Calculated properties

Formula	Symmetry	Theory	Lowest ω_opt(Γ) (< 0 if imaginary) [cm-1]
As3 In5 P1 Sb1	R3m	PET-MAD-S 1.6 (machine-learned potential)	29.68
MgCd4SSe4	Imm2	PET-OMAD-S (machine-learned potential)	34.20
In1 N3 Sc1 Y1	P3m1	PET-OMAD-S+D3(BJ) (machine-learned potential)	112.0
Cl4 I2 Li3 Na3	P2/m	PET-MAD-S 1.6+D3(BJ) (machine-learned potential)	46.74
Ga1 In1 S3	Cm	PBE	59.56
Al5 Co1 Ni4	P4/m	MACE-MPA-0 (machine-learned potential)	125.9
I8 Mg1 Pb3	P2/m	PET-OMat-S+D3(BJ) (machine-learned potential)	19.34
Ge4 Sc1 V1	F222	SevenNet-0 (machine-learned potential)	67.64
K3GaP2	C2/c	PBE	14.64
Al1 La2 O6 Sc1	R-3	SevenNet-l3i5 (machine-learned potential)	46.38
Au1 Ni2 Sn1	Cmcm	PET-OMat-S (machine-learned potential)	54.50
Hf1 N1 Zr1	Pmn21	PET-OMAD-S (machine-learned potential)	42.37